Crystal	Space group	System	Theory	Remark	Result	experimental value
WSTe	Pmma	ultrathin sheet, 3 ML	HSE12	-	ionization energy 5.3 eV	-
Ir3Rh5	P4/mmm	(110) surface, 7.6 Å film	HISS	-	WF 5.5 eV	-
Pd3Te2	Cmcm	(100) surface, 3.9 Å film	HSE06	-	DOS near EF (about ±0.2 eV) 0.426 states/eV per atom	-
LaAu2AgAl2	P-3m1	(11-20) surface, 11.0 Å thick	HSE06	-	DOS near EF (about ±0.2 eV) 0.404 states/eV per atom	-
MnAuO3	P21/m	(100) surface, 4.4 Å thick	r2SCAN+rVV10	not the ground state	conduction band minimum below the vacuum level 5.3 eV	-
NbMoGe4	C2/m	Re_Mo, 1 of 6 replaced	vdW-DF3-opt1	doubtful: it includes the strain energy of another functional's geometry	substitution energy 0.6 eV	-
Pt5Au4	I4/mmm	-	MACE-MPA-0 (machine-learned potential)	-	average volume per atom 17 Å^3/atom	-
BaCuCoF6	C2	-	PET-OMat-S (machine-learned potential)	-	lowest optical phonon frequency at Γ (imaginary shown as negative) 76.78 cm^-1	-
La2Ir3CoSi4	P-4m2	Zr_La, 1 of 6 replaced	r2SCAN+rVV10	-	DOS near EF (about ±0.4 eV) 0.432 states/eV per atom	-
anticotunnite magnesium silicide	-	(010) surface, 8.3 Å thick	HSE06	doubtful	theoretical Eg^dir 0.307 eV	bulk Mg2Si (antifluorite, Fm-3m): smallest direct gap = 2.27 eV (E0 transition at k = 0, tentative assignment, electroreflectance)
Sn3Ge6Si	Cm	Al substituting for Sn (site 1 of 3), 1 in 9	LDA	-	DOS near EF (about ±0.4 eV) 0.158 states/eV per atom	-
ordered Sn0.5Ge0.25Si0.25	P21/m	(001) surface, H-capped slab of thickness 7.0 Å	r²SCAN	-	centre-to-centre vertical distance between the film's highest and lowest atoms other than hydrogen 4.323 angstrom; smallest separation between two non-hydrogen atoms 2.388 angstrom	-